Calculated properties

With B2GP-PLYP-D3(BJ)//ωB97X-D3(BJ), we obtain for the gas-phase dissociation MoEtCl3 → MoEtCl2 + Cl (remark: not checked against measurements) a bond dissociation energy at 0 K of 3.87 eV.

Calculations on the gas-phase dissociation GeO(OH)2 → Ge(OH)2 + O with r²SCAN-D4//ωB97X-D3(BJ) (remark: not checked against measurements) yield a bond dissociation energy at 0 K of 3.59 eV.

Calculations on bond scission in a free PO2(OH) molecule to form PO2 and OH with ωB97M-V//ωB97X-D3(BJ) (remark: not checked against measurements) yield a bond dissociation energy at 0 K of 4.54 eV.

With CCSD(T)//ωB97X-D3(BJ), we obtain for the gas-phase dissociation CH2FCHF → CHF=CHF + H (parent molecule: 1,2-difluoroethyl radical) (remark: not checked against measurements) a bond dissociation energy at 0 K of 1.59 eV.

Calculations on the gas-phase dissociation ScHEt2 → ScEt2 + H with CCSD(T)//ωB97X-D3(BJ) (remark: not checked against measurements) yield a bond dissociation energy at 0 K of 3.35 eV.

Calculations on the gas-phase dissociation dmap → CH2NMe2 + MeCHO (parent molecule: 1-dimethylamino-2-propoxyl radical) with ωB97M-V//ωB97X-D3(BJ) (remark: not checked against measurements) yield a bond dissociation energy at 0 K of -0.03 eV.

Calculations on the gas-phase dissociation WS3 → WS2 + S with r²SCAN-D4//ωB97X-D3(BJ) (remark: not checked against measurements; a ground state's spin is unsure) yield a bond dissociation energy at 0 K of 4.85 eV.

With ωB97M-V//ωB97X-D3(BJ), we obtain for bond scission in a free Mo(CO)4(PH3) molecule to form Mo(CO)4 and PH3 (remark: not checked against measurements) a bond dissociation energy at 0 K of 1.28 eV.